Computed values

Q: What does scalar-relativistic ωB97M-V give for a single gas-phase pair of neutral Be and Re atoms (head-on impact, CM-frame energies, lowest electronic state obtained) (remark: not checked against measurements; lacks spin-orbit coupling, which matters here)?
A: The distance of closest approach (at 1 eV) is 1.770 Å, the distance of closest approach (at 3 eV) is 1.554 Å, the distance of closest approach (at 10 eV) is 1.293 Å, the distance of closest approach (at 30 eV) is 1.045 Å and the distance of closest approach (at 100 eV) is 0.793 Å.

Q: What does scalar-relativistic MP2 give for an isolated pair of neutral Si and Hg atoms (lowest electronic state found, head-on collision, by centre-of-mass energy) (remark: not checked against measurements)?
A: The distance of closest approach (at 1 eV) is 1.993 Å, the distance of closest approach (at 3 eV) is 1.830 Å, the distance of closest approach (at 10 eV) is 1.590 Å, the distance of closest approach (at 30 eV) is 1.339 Å, the distance of closest approach (at 100 eV) is 1.065 Å and the distance of closest approach (at 300 eV) is 0.828 Å.

Task: estimate the scalar-relativistic r²SCAN result for an isolated pair of neutral H and Li atoms (lowest electronic state found, head-on collision, by centre-of-mass energy) (remark: not checked against measurements).
Answer: distance of closest approach (at 1 eV) 0.942 Å, distance of closest approach (at 3 eV) 0.838 Å, distance of closest approach (at 10 eV) 0.635 Å, distance of closest approach (at 30 eV) 0.3918 Å, distance of closest approach (at 100 eV) 0.1934 Å and distance of closest approach (at 300 eV) 0.0945 Å

Q: What does scalar-relativistic PBE0 give for an isolated pair of neutral Na and Ba atoms (lowest electronic state found, head-on collision, by centre-of-mass energy) (remark: not checked against measurements)?
A: The distance of closest approach (at 1000 eV) is 0.525 Å and the distance of closest approach (at 3000 eV) is 0.3516 Å.

Q: What does scalar-relativistic Hartree-Fock give for a single gas-phase pair of neutral Ar and W atoms (head-on impact, CM-frame energies, lowest electronic state obtained) (remark: not checked against measurements)?
A: The distance of closest approach (at 300 eV) is 0.841 Å, the distance of closest approach (at 1000 eV) is 0.599 Å and the distance of closest approach (at 3000 eV) is 0.4241 Å.

Q: What does scalar-relativistic CCSD(T) give for a single gas-phase pair of neutral O and Tl atoms (head-on impact, CM-frame energies, lowest electronic state obtained) (remark: not checked against measurements)?
A: The distance of closest approach (at 1000 eV) is 0.503 Å and the distance of closest approach (at 3000 eV) is 0.3384 Å.

Q: What does scalar-relativistic MP2 give for a single gas-phase pair of neutral Fe and Br atoms (head-on impact, CM-frame energies, lowest electronic state obtained) (remark: not checked against measurements)?
A: The distance of closest approach (at 10 eV) is 1.460 Å, the distance of closest approach (at 30 eV) is 1.260 Å, the distance of closest approach (at 100 eV) is 1.006 Å, the distance of closest approach (at 300 eV) is 0.793 Å and the distance of closest approach (at 1000 eV) is 0.565 Å.

Task: estimate the scalar-relativistic ωB97M-V result for a single gas-phase pair of neutral Tc and Tl atoms (head-on impact, CM-frame energies, lowest electronic state obtained) (remark: not checked against measurements).
Answer: distance of closest approach (at 300 eV) 0.988 Å, distance of closest approach (at 1000 eV) 0.744 Å and distance of closest approach (at 3000 eV) 0.544 Å

Q: What does scalar-relativistic r²SCAN give for a single gas-phase pair of neutral Al and Tc atoms (head-on impact, CM-frame energies, lowest electronic state obtained) (remark: not checked against measurements; r2SCAN's free Tc atom has a configuration that isn't the lowest in CCSD(T))?
A: The distance of closest approach (at 1 eV) is 1.765 Å, the distance of closest approach (at 3 eV) is 1.673 Å, the distance of closest approach (at 10 eV) is 1.491 Å, the distance of closest approach (at 30 eV) is 1.261 Å and the distance of closest approach (at 100 eV) is 0.995 Å.

Q: What does scalar-relativistic MP2 give for an isolated pair of neutral Fe and La atoms (lowest electronic state found, head-on collision, by centre-of-mass energy) (remark: not checked against measurements; far from CCSD(T), as second order isn't enough)?
A: The distance of closest approach (at 30 eV) is 1.264 Å.

Task: estimate the scalar-relativistic ωB97M-V result for a single gas-phase pair of neutral H and Se atoms (head-on impact, CM-frame energies, lowest electronic state obtained) (remark: not checked against measurements).
Answer: distance of closest approach (at 1 eV) 1.036 Å, distance of closest approach (at 3 eV) 0.978 Å, distance of closest approach (at 10 eV) 0.852 Å, distance of closest approach (at 30 eV) 0.681 Å, distance of closest approach (at 100 eV) 0.4622 Å and distance of closest approach (at 300 eV) 0.2948 Å

Q: What does scalar-relativistic r²SCAN give for an isolated pair of neutral N and Sc atoms (lowest electronic state found, head-on collision, by centre-of-mass energy) (remark: not checked against measurements)?
A: The distance of closest approach (at 1 eV) is 1.250 Å, the distance of closest approach (at 3 eV) is 1.199 Å, the distance of closest approach (at 10 eV) is 1.083 Å, the distance of closest approach (at 30 eV) is 0.924 Å, the distance of closest approach (at 100 eV) is 0.728 Å and the distance of closest approach (at 1000 eV) is 0.3414 Å.

Q: What does scalar-relativistic PBE0 give for a single gas-phase pair of neutral Rh and Hg atoms (head-on impact, CM-frame energies, lowest electronic state obtained) (remark: not checked against measurements)?
A: The distance of closest approach (at 1 eV) is 2.151 Å, the distance of closest approach (at 3 eV) is 2.004 Å, the distance of closest approach (at 10 eV) is 1.772 Å, the distance of closest approach (at 30 eV) is 1.527 Å, the distance of closest approach (at 100 eV) is 1.243 Å and the distance of closest approach (at 300 eV) is 0.988 Å.

Q: What does scalar-relativistic PBE0 give for a single gas-phase pair of neutral O and Pd atoms (head-on impact, CM-frame energies, lowest electronic state obtained) (remark: not checked against measurements)?
A: The distance of closest approach (at 1 eV) is 1.434 Å, the distance of closest approach (at 3 eV) is 1.369 Å, the distance of closest approach (at 10 eV) is 1.237 Å, the distance of closest approach (at 30 eV) is 1.064 Å, the distance of closest approach (at 100 eV) is 0.842 Å and the distance of closest approach (at 300 eV) is 0.647 Å.

Task: estimate the scalar-relativistic ωB97M-V result for a single gas-phase pair of neutral Y and I atoms (head-on impact, CM-frame energies, lowest electronic state obtained) (remark: not checked against measurements).
Answer: distance of closest approach (at 1 eV) 2.099 Å, distance of closest approach (at 3 eV) 2.020 Å, distance of closest approach (at 10 eV) 1.843 Å, distance of closest approach (at 30 eV) 1.598 Å, distance of closest approach (at 100 eV) 1.263 Å and distance of closest approach (at 300 eV) 0.966 Å

Q: What does scalar-relativistic PBE0 give for a single gas-phase pair of neutral Ge and Lu atoms (head-on impact, CM-frame energies, lowest electronic state obtained) (remark: not checked against measurements)?
A: The distance of closest approach (at 1000 eV) is 0.660 Å and the distance of closest approach (at 3000 eV) is 0.4834 Å.

Q: What does scalar-relativistic ωB97M-V give for an isolated pair of neutral P and Cu atoms (lowest electronic state found, head-on collision, by centre-of-mass energy) (remark: not checked against measurements)?
A: The distance of closest approach (at 1000 eV) is 0.4704 Å and the distance of closest approach (at 3000 eV) is 0.3154 Å.

Task: estimate the scalar-relativistic MP2 result for a single gas-phase pair of neutral Al and Sb atoms (head-on impact, CM-frame energies, lowest electronic state obtained) (remark: not checked against measurements).
Answer: distance of closest approach (at 1000 eV) 0.541 Å

Q: What does scalar-relativistic CCSD(T) give for a single gas-phase pair of neutral Ti and In atoms (head-on impact, CM-frame energies, lowest electronic state obtained) (remark: not checked against measurements)?
A: The distance of closest approach (at 1000 eV) is 0.605 Å and the distance of closest approach (at 3000 eV) is 0.418 Å.

Task: estimate the scalar-relativistic MP2 result for an isolated pair of neutral F atoms (lowest electronic state found, head-on collision, by centre-of-mass energy) (remark: not checked against measurements).
Answer: distance of closest approach (at 3000 eV) 0.1561 Å

Q: What does scalar-relativistic MP2 give for an isolated pair of neutral N and Ag atoms (lowest electronic state found, head-on collision, by centre-of-mass energy) (remark: not checked against measurements)?
A: The distance of closest approach (at 1000 eV) is 0.4358 Å and the distance of closest approach (at 3000 eV) is 0.2814 Å.

Task: estimate the scalar-relativistic Hartree-Fock result for a single gas-phase pair of neutral Kr and Re atoms (head-on impact, CM-frame energies, lowest electronic state obtained) (remark: not checked against measurements).
Answer: distance of closest approach (at 300 eV) 0.940 Å, distance of closest approach (at 1000 eV) 0.690 Å and distance of closest approach (at 3000 eV) 0.509 Å

Task: estimate the scalar-relativistic CCSD(T) result for a single gas-phase pair of neutral Ar and Cr atoms (head-on impact, CM-frame energies, lowest electronic state obtained) (remark: not checked against measurements).
Answer: distance of closest approach (at 3000 eV) 0.3178 Å

Task: estimate the scalar-relativistic r²SCAN result for a single gas-phase pair of neutral Rb and Y atoms (head-on impact, CM-frame energies, lowest electronic state obtained) (remark: not checked against measurements).
Answer: distance of closest approach (at 1 eV) 2.509 Å, distance of closest approach (at 3 eV) 2.210 Å, distance of closest approach (at 10 eV) 1.858 Å, distance of closest approach (at 30 eV) 1.531 Å, distance of closest approach (at 100 eV) 1.191 Å and distance of closest approach (at 300 eV) 0.901 Å

Task: estimate the scalar-relativistic Hartree-Fock result for a single gas-phase pair of neutral Fe and Hg atoms (head-on impact, CM-frame energies, lowest electronic state obtained) (remark: not checked against measurements).
Answer: distance of closest approach (at 1000 eV) 0.656 Å and distance of closest approach (at 3000 eV) 0.477 Å

Q: What does scalar-relativistic ωB97M-V give for an isolated pair of neutral K and Au atoms (lowest electronic state found, head-on collision, by centre-of-mass energy) (remark: not checked against measurements)?
A: The distance of closest approach (at 1 eV) is 2.001 Å, the distance of closest approach (at 3 eV) is 1.871 Å, the distance of closest approach (at 10 eV) is 1.639 Å, the distance of closest approach (at 30 eV) is 1.385 Å, the distance of closest approach (at 100 eV) is 1.101 Å and the distance of closest approach (at 300 eV) is 0.859 Å.

Task: estimate the scalar-relativistic Hartree-Fock result for a single gas-phase pair of neutral Li and Xe atoms (head-on impact, CM-frame energies, lowest electronic state obtained) (remark: not checked against measurements).
Answer: distance of closest approach (at 1 eV) 2.229 Å, distance of closest approach (at 3 eV) 1.865 Å, distance of closest approach (at 10 eV) 1.496 Å, distance of closest approach (at 30 eV) 1.148 Å, distance of closest approach (at 100 eV) 0.800 Å and distance of closest approach (at 300 eV) 0.558 Å

Task: estimate the scalar-relativistic LDA result for a single gas-phase pair of neutral Cr and Hg atoms (head-on impact, CM-frame energies, lowest electronic state obtained) (remark: not checked against measurements).
Answer: distance of closest approach (at 1000 eV) 0.650 Å and distance of closest approach (at 3000 eV) 0.4677 Å

Q: What does scalar-relativistic r²SCAN give for an isolated system of two neutral phosphorus atoms (head-on impact, CM-frame energies, lowest electronic state obtained) (remark: not checked against measurements)?
A: The distance of closest approach (at 1 eV) is 1.486 Å, the distance of closest approach (at 3 eV) is 1.442 Å, the distance of closest approach (at 10 eV) is 1.332 Å, the distance of closest approach (at 30 eV) is 1.158 Å, the distance of closest approach (at 100 eV) is 0.879 Å and the distance of closest approach (at 300 eV) is 0.627 Å.

Task: estimate the scalar-relativistic LDA result for an isolated pair of neutral Cr and Co atoms (lowest electronic state found, head-on collision, by centre-of-mass energy) (remark: not checked against measurements).
Answer: distance of closest approach (at 1 eV) 1.421 Å, distance of closest approach (at 3 eV) 1.361 Å, distance of closest approach (at 10 eV) 1.241 Å, distance of closest approach (at 30 eV) 1.090 Å, distance of closest approach (at 100 eV) 0.890 Å and distance of closest approach (at 300 eV) 0.696 Å

Q: What does scalar-relativistic r²SCAN give for a single gas-phase pair of neutral Y and Hf atoms (head-on impact, CM-frame energies, lowest electronic state obtained) (remark: not checked against measurements)?
A: The distance of closest approach (at 300 eV) is 0.934 Å, the distance of closest approach (at 1000 eV) is 0.692 Å and the distance of closest approach (at 3000 eV) is 0.512 Å.

Q: What does scalar-relativistic LDA give for an isolated pair of neutral H and Sr atoms (lowest electronic state found, head-on collision, by centre-of-mass energy) (remark: not checked against measurements)?
A: The distance of closest approach (at 1000 eV) is 0.1772 Å and the distance of closest approach (at 3000 eV) is 0.0933 Å.